gaseous ZrCl3(dmp), name: trichloro(3-dimethylaminopropyl)zirconium by binary-encounter-Bethe (BEB) theory on G0W0 levels//ωB97X-D3(BJ) (remark: not checked against measurements) → peak total electron-impact ionization cross section 31.5 Å², electron energy at the peak of the ionization cross section 71 eV
gaseous Zn(SiMe3), name: (trimethylsilyl)zinc by binary-encounter-Bethe (BEB) theory on Hartree-Fock orbitals with an ωB97M-V threshold (remark: this method missed its lab check) → peak total electron-impact ionization cross section 16.0 Å²
gaseous AlCpH, name: (cyclopentadienyl)hydridoaluminium by binary-encounter-Bethe (BEB) theory on Hartree-Fock orbitals with an ωB97M-V threshold (remark: this method missed its lab check) → peak total electron-impact ionization cross section 14.6 Å²
gaseous Sb(OH)(OiPr)2, name: hydroxodiisopropoxoantimony by binary-encounter-Bethe (BEB) theory on G0W0 levels//ωB97X-D3(BJ) (remark: this method missed its lab check) → peak total electron-impact ionization cross section 27.0 Å²
gaseous BMe2(NHtBu), name: (tert-butylamino)dimethylborane by binary-encounter-Bethe (BEB) theory on G0W0 levels//ωB97X-D3(BJ) (remark: this method missed its lab check) → peak total electron-impact ionization cross section 22.6 Å²
gaseous Ga(EtCp)Me, name: (ethylcyclopentadienyl)(methyl)gallium by binary-encounter-Bethe (BEB) theory on G0W0 levels//ωB97X-D3(BJ) (remark: this method missed its lab check) → peak total electron-impact ionization cross section 25.0 Å²
gaseous LaCl2(NiPr2), name: dichloro(diisopropylamido)lanthanum by binary-encounter-Bethe (BEB) theory on Hartree-Fock orbitals with an ωB97M-V threshold (remark: not checked against measurements) → peak total electron-impact ionization cross section 28.7 Å², electron energy at the peak of the ionization cross section 74 eV
gaseous Ru(OAc), name: (acetato)ruthenium by binary-encounter-Bethe (BEB) theory on G0W0 levels//ωB97X-D3(BJ) (remark: not checked against measurements) → peak total electron-impact ionization cross section 15.8 Å², electron energy at the peak of the ionization cross section 79 eV
gaseous PbS2, name: lead disulfide by binary-encounter-Bethe (BEB) theory on G0W0 levels//ωB97X-D3(BJ) (remark: this method missed its lab check; too low, as an outer core shell is left out) → peak total electron-impact ionization cross section 12.5 Å²
gaseous SbMe2Ph, name: dimethyl(phenyl)antimony by binary-encounter-Bethe (BEB) theory on G0W0 levels//ωB97X-D3(BJ) (remark: this method missed its lab check) → peak total electron-impact ionization cross section 25.8 Å²
gaseous TiCl3(SMe), name: trichloro(methanethiolato)titanium by binary-encounter-Bethe (BEB) theory on G0W0 levels//ωB97X-D3(BJ) (remark: not checked against measurements) → peak total electron-impact ionization cross section 20.4 Å², electron energy at the peak of the ionization cross section 69 eV
gaseous ZnEt(SMe), name: ethyl(methanethiolato)zinc by binary-encounter-Bethe (BEB) theory on G0W0 levels//ωB97X-D3(BJ) (remark: this method missed its lab check) → peak total electron-impact ionization cross section 16.6 Å²
gaseous SeCl, name: selenium monochloride by binary-encounter-Bethe (BEB) theory on G0W0 levels//ωB97X-D3(BJ) (remark: this method missed its lab check) → peak total electron-impact ionization cross section 7.84 Å²
gaseous InBr3(C2H4), name: tribromo(ethylene)indium by binary-encounter-Bethe (BEB) theory on Hartree-Fock orbitals with an ωB97M-V threshold (remark: this method missed its lab check) → peak total electron-impact ionization cross section 20.0 Å²
gaseous SeH(vinyl), name: hydrido(vinyl)selenium by binary-encounter-Bethe (BEB) theory on Hartree-Fock orbitals with an ωB97M-V threshold (remark: this method missed its lab check) → peak total electron-impact ionization cross section 9.33 Å²
gaseous CH2(SiMe3)2, name: bis(trimethylsilyl)methane by binary-encounter-Bethe (BEB) theory on G0W0 levels//ωB97X-D3(BJ) (remark: this method missed its lab check) → peak total electron-impact ionization cross section 29.6 Å²
gaseous InMe(SH), name: methyl(sulfanyl)indium by binary-encounter-Bethe (BEB) theory on Hartree-Fock orbitals with an ωB97M-V threshold (remark: this method missed its lab check) → peak total electron-impact ionization cross section 11.5 Å²
gaseous AuCl, name: gold monochloride by binary-encounter-Bethe (BEB) theory on G0W0 levels//ωB97X-D3(BJ) (remark: not checked against measurements) → peak total electron-impact ionization cross section 10.3 Å², electron energy at the peak of the ionization cross section 72 eV
gaseous GeMe2(tBu), name: (tert-butyl)dimethylgermanium by binary-encounter-Bethe (BEB) theory on G0W0 levels//ωB97X-D3(BJ) (remark: this method missed its lab check) → peak total electron-impact ionization cross section 22.7 Å²
gaseous ZnCl(NH2), name: amidochlorozinc by binary-encounter-Bethe (BEB) theory on Hartree-Fock orbitals with an ωB97M-V threshold (remark: this method missed its lab check) → peak total electron-impact ionization cross section 8.42 Å²
gaseous SiH2(NEt2)2, name: bis(diethylamino)silane (BDEAS) by binary-encounter-Bethe (BEB) theory on G0W0 levels//ωB97X-D3(BJ) (remark: this method missed its lab check) → peak total electron-impact ionization cross section 32.8 Å²
gaseous GaHF, name: fluorohydridogallium by binary-encounter-Bethe (BEB) theory on Hartree-Fock orbitals with an ωB97M-V threshold (remark: this method missed its lab check) → peak total electron-impact ionization cross section 4.30 Å²
gaseous InMe2(NEtMe), name: (ethylmethylamido)dimethylindium by binary-encounter-Bethe (BEB) theory on G0W0 levels//ωB97X-D3(BJ) (remark: this method missed its lab check) → peak total electron-impact ionization cross section 23.2 Å²
gaseous BH(NH2), name: amidohydridoboron by binary-encounter-Bethe (BEB) theory on G0W0 levels//ωB97X-D3(BJ) (remark: this method missed its lab check) → peak total electron-impact ionization cross section 5.26 Å²
gaseous Se(vinyl)Cl, name: chloro(vinyl)selenium by binary-encounter-Bethe (BEB) theory on Hartree-Fock orbitals with an ωB97M-V threshold (remark: this method missed its lab check) → peak total electron-impact ionization cross section 11.8 Å²
gaseous Ge(CH2Ph)Cl3, name: (benzyl)trichlorogermane by binary-encounter-Bethe (BEB) theory on Hartree-Fock orbitals with an ωB97M-V threshold (remark: this method missed its lab check) → peak total electron-impact ionization cross section 26.0 Å²
gaseous GeCl3(OCH2CF3), name: trichloro(2,2,2-trifluoroethoxy)germane by binary-encounter-Bethe (BEB) theory on G0W0 levels//ωB97X-D3(BJ) (remark: this method missed its lab check) → peak total electron-impact ionization cross section 20.7 Å²
gaseous Zn(OSiH3), name: (siloxo)zinc by binary-encounter-Bethe (BEB) theory on Hartree-Fock orbitals with an ωB97M-V threshold (remark: this method missed its lab check) → peak total electron-impact ionization cross section 8.23 Å²
gaseous SiF3(NEt2), name: (diethylamino)trifluorosilane by binary-encounter-Bethe (BEB) theory on G0W0 levels//ωB97X-D3(BJ) (remark: this method missed its lab check) → peak total electron-impact ionization cross section 18.7 Å²
gaseous GaMeI2, name: diiodo(methyl)gallium by binary-encounter-Bethe (BEB) theory on G0W0 levels//ωB97X-D3(BJ) (remark: this method missed its lab check) → peak total electron-impact ionization cross section 17.1 Å²
gaseous Mo(NtBu)2H, name: bis(tert-butylimido)hydridomolybdenum by binary-encounter-Bethe (BEB) theory on G0W0 levels//ωB97X-D3(BJ) (remark: not checked against measurements) → peak total electron-impact ionization cross section 34.5 Å², electron energy at the peak of the ionization cross section 72 eV
gaseous MoO(NH2)2, name: diamidooxomolybdenum by binary-encounter-Bethe (BEB) theory on G0W0 levels//ωB97X-D3(BJ) (remark: not checked against measurements; a ground state's spin is unsure) → peak total electron-impact ionization cross section 13.1 Å², electron energy at the peak of the ionization cross section 76 eV